DFT results

With r2SCAN+rVV10, we obtain for the reaction C3H9Si* + H2O → C3H10OSi + H* at a full inhibitor layer of chlorotrimethylsilane (bound by SiMe3Cl + H* → SiC3H9* + HCl; 2.5 per nm²) on amorphous HfO2 with 6.7 OH per nm² (1.19 nm² cell) (remark: this method missed its lab check on layers' densities and losses; one patch of a glass that a learned potential made) an activation barrier from the adsorbed state of 2.12 eV, a ΔETS (vs. separated reactants) of 1.11 eV, an adsorbed-product state energy with respect to the isolated reactants of -0.37 eV, a reaction energy to the fully separated products, referenced to the separated reactants of 0.43 eV and a product desorption energy of 0.80 eV.
Calculations on an α-In2Se3/α-In2Se3 bilayer (top layer fourfold side down, bottom layer fourfold side up, stacking AcBbA BcCaB) (compressed along the stacking direction at 2 GPa, stacking written bottom first, anions in caps) with r2SCAN+rVV10 (remark: not checked against measurements; a layer's own planes slip at some shifts, so it may keep its form only by symmetry) yield an interlayer gap Δz between the interfacial atomic planes of 2.832 angstrom, an electrostatic potential difference (vacuum above minus vacuum below) of -4.2 mV, a wavenumber of the rigid-layer shear mode of 17.3 cm⁻¹, an interlayer breathing mode frequency in the rigid-layer approximation of 30.9 cm⁻¹, a difference in mean electrostatic potential at the atomic sites (upper layer minus lower) of -4.6 mV and a net number of electrons transferred per unit area from the lower layer to the upper layer of 0.68 ×10¹² cm⁻².
Calculations on the reaction H* + H* → H2(g) (recombinative desorption) at the two atoms of the upper terrace's last dimer (Si-H and Si-H) on Si(001)-(2×1):H with rebonded SB steps (surface cell area 4.73 nm²) with transition-state theory on HSE06-D3(BJ)//r2SCAN+rVV10 with a ωB97M-V cluster correction (remark: r2SCAN+rVV10 missed its lab check on barriers; a bare dimer is flat rather than buckled in some state) yield a common logarithm of the reaction rate constant over the barrier (s⁻¹) at T = 400 °C of -7.0, a common logarithm of the reaction rate constant over the barrier (s⁻¹) at T = 600 °C of -2.3, a common logarithm of the reaction rate constant over the barrier (s⁻¹) at T = 800 °C of 0.7 and a common logarithm of the reaction rate constant over the barrier (s⁻¹) at T = 1000 °C of 2.7.
Calculations on P substituting for Ni at the coincidence interface of NiAl(110) with Ru(0001) (one solute atom per 0.93 nm², matched at 8:15 surface cells, rotated by 30°, Ru strained by -0.2% and -2.2%) with RPBE (remark: the same calculation in r2SCAN missed its lab check; an idealized interface, with no sites tried inside the Ru; the conductor would break within itself first) yield a change in ideal work of separation per segregant atom, Rice-Wang thermodynamic model, segregant on the Ru fracture surface (negative if embrittling) of -0.84 eV.
With transition-state theory on ωB97M(2)//PBE0-D3(BJ), we obtain for the gas-phase reaction Si2Cl6 + H2O → SiCl3(OH) + SiHCl3 (remark: not checked against measurements; the barrier from the reactants' complex may be much higher) a log10 of the pseudo-first-order rate constant in s⁻¹ at 100 Pa of co-reactant and 200 °C of -14.2, a log10 of the pseudo-first-order rate constant in s⁻¹ at 100 Pa of co-reactant and 300 °C of -11.2 and a log10 of the pseudo-first-order rate constant in s⁻¹ at 100 Pa of co-reactant and 400 °C of -9.0.
With optB88-vdW//rev-vdW-DF2, we obtain for aluminum–CH3CH(CH2)CH3 fragment on the Al/Ir-terminated IrAl(110) surface (remark: the same calculation in rev-vdW-DF2 missed its lab check) a formation energy, ΔE_form, using solid Al, CH4 gas and H2 gas as references of 0.40 eV.
With r2SCAN, we obtain for the (112) APB in cubic ZnCu in Pm-3m (displacement vector 1/2[11-1]) (remark: rough) a dilatation normal to the fault plane of 0.02 angstrom.
Calculations on the reaction Y* + Ga(CH3)3(g) → [1 Ga in Y's place]* + Y(CH3)3(g) at a top Y atom (originally bonded to 5 O) on Y2O3 (bixbyite), (111) surface, no adsorbates (surface unit cell of 1.94 nm²) with rev-vdW-DF2//r2SCAN+rVV10 (remark: not checked against measurements) yield a reaction energy for the conversion step of 5.62 eV.
With harmonic transition-state theory on rev-vdW-DF2, we obtain for the reaction SiN(C(CH3)(NCH3))(CH3)* → Me-amd* + Si* on Si-terminated CoSi2(111) (Me-amd: N,N'-dimethylacetamidinate) (remark: this method missed its lab check on barriers) a log10(kf/s⁻¹) at 200 °C of -3.3, a log10(kf/s⁻¹) at 300 °C of -0.2, a log10(kf/s⁻¹) at 400 °C of 1.9 and a base-10 logarithm of the per-site reverse rate constant in s⁻¹ at 300 °C and unit coverages of 3.3.
Calculations on the reaction O-H* + WF6 → O-WF5* + HF (first ligand exchange) on amorphous InGaZnO4 surface bearing 6.9 OH groups per nm² (surface cell area 1.16 nm²) with HSE06-D3(BJ)//r2SCAN+rVV10 (remark: not checked against measurements; one patch of a glass that a learned potential made) yield a ΔE_rxn from the separated reactants to the separated products, at the most favourable site found of -1.14 eV.
Calculations on Hf0.5Zr0.5O2:Ti (Pca2₁, Ti on 6.25% of cation sites) ((111) layer, 0% biaxial strain, one quasi-random Hf15Zr15Ti2O64 structure, lowest polarization-inversion path found with no constraint on the path, 32 formula units) with HSE06 on r2SCAN+rVV10 geometries (remark: not checked against measurements) yield an activation barrier for ferroelectric switching of 40.7 meV per formula unit.
With ωB97X-D3(BJ), we obtain for gaseous TaMe5⁺ (doublet, rearranged, cation of: pentamethyltantalum) a distance between the closest pair of tantalum and carbon atoms of 2.072 angstrom.